* the aqueous oxidation of the Si-Si bond of SiH(OH)2-SiH3 (a cluster model of silicon) by HO2⁻, 3 further explicit waters, etchant at 1 mol/L, multistep oxidation: DLPNO-CCSD(T)/CBS//B3LYP-D4 plus ωB97M-V/SMD solvation (remark: this method missed its lab check) complexation free energy at 25 °C (reactant complex minus separated reactants) -13.1 kJ/mol, first transition-state free energy referenced to the reactants at infinite separation (silicon–oxygen bond formation, 25 °C) 18.0 kJ/mol, relative Gibbs energy of the intermediate adduct (25 °C, separated reactants taken as zero) -2.2 kJ/mol, ΔG(25 °C) for separated reactants → TS2 (Si–Si and O–O cleavage with Si–O formation and H transfer) 8.0 kJ/mol, Gibbs free energy change from the separated reactants to the product complex at 25 °C -564.0 kJ/mol
* aqueous cleavage of the Si-H bond of Si(OSiH3)3-H (a cluster model of silicon's native oxide) by F⁻, 3 further explicit waters, etchant at 1 mol/L, associative path: ωB97M-V/SMD//B3LYP-D4 (remark: this method missed its lab check) complexation free energy at 25 °C (reactant complex minus separated reactants) 46.4 kJ/mol, relative Gibbs energy of the intermediate adduct (25 °C, separated reactants taken as zero) 27.4 kJ/mol, Gibbs energy of the second transition state relative to the separated reactants (Si-O forms, Si-H breaks and 2 H transfers, 25 °C) 78.9 kJ/mol, Gibbs free energy change from the separated reactants to the product complex at 25 °C -59.0 kJ/mol
* H3PO4-mediated Si–Ge bond scission in the SiGe model cluster SiH2(GeH3)-GeH3 in water, 3 further explicit waters, etchant at 1 mol/L, direct path with no adduct: LC-ωPBE-D3(BJ)/SMD//B3LYP-D4 (remark: this method missed its lab check) complexation free energy at 25 °C (reactant complex minus separated reactants) 29.5 kJ/mol, relative Gibbs free energy of TS1 (Si-O bond making, Si-Ge bond breaking, 25 °C, separated reactants = 0) 130.1 kJ/mol, G(intermediate) − G(separated reactants) at 25 °C (bond broken, new group on the center) 122.7 kJ/mol, Gibbs free energy change from the separated reactants to the product complex at 25 °C -30.1 kJ/mol
* reaction of aqueous HF with Si(SiH3)F2-H (a cluster model of silicon) that breaks the Si-H bond, 3 further explicit waters, etchant at 1 mol/L, associative path: r²SCAN-D4/SMD//B3LYP-D4 (remark: this method missed its lab check) complexation free energy at 25 °C (reactant complex minus separated reactants) 21.7 kJ/mol, free energy of TS1 (Si–F formation with H transfer) relative to the isolated reactants at 25 °C 21.4 kJ/mol, relative Gibbs energy of the intermediate adduct (25 °C, separated reactants taken as zero) 10.7 kJ/mol, Gibbs energy change from the separated reactants to transition state 2 (Si–H bond scission accompanied by hydrogen transfer) at 25 °C 30.1 kJ/mol, Gibbs free energy change from the separated reactants to the product complex at 25 °C -82.5 kJ/mol